triclinic BSeS (P-1) by r²SCAN+D3(BJ) → atomic volume 22.8 A^3/atom
cubic KAc<sub>2</sub>OsSe<sub>6</sub> (Fm-3m) by DFT (PBEsol) → D(E) averaged from about 0.2 eV below to about 0.2 eV above E<sub>F</sub> 0.999 states/eV per atom, spin polarization around the Fermi energy 4.63 %, maximum spin magnetic moment on a single atom 0.361 μB
Zn4GeSb3 (Pm-3m), on the lattice of Au4GeSb3 by MN12-SX → calculated band gap E<sub>g</sub> 0.00 eV
tetragonal Au<sub>2</sub>PbSb (P4/mmm) by r2SCAN meta-GGA → atomic volume 24.3 A^3/atom